DFT results

compound	symmetry	case	theory	result	experimental value
C12H14N2O2Se4	P21/c	on the lattice of C12H14N2O2S4	HSE06+D3	theoretical lowest direct bandgap 1.732 eV	-
PbMgP₂	I-42d	+0.8% uniaxial strain parallel to [001]	r2SCANh	theoretical lowest direct bandgap 1.236 eV; optical transition energy (median) 3.821 eV	-
BaSe	P63mc	-	SG4	theoretical lowest direct bandgap 2.312 eV	BaSe (NaCl structure, Fm-3m): smallest direct gap 3.66 eV (2 K, at X)
ordered Zn₀.₃₇₅Hg₀.₆₂₅S	Pm	using the Zn₃Cd₅S₈ cell parameters	DFT-HSE06	theoretical lowest direct bandgap 1.245 eV	-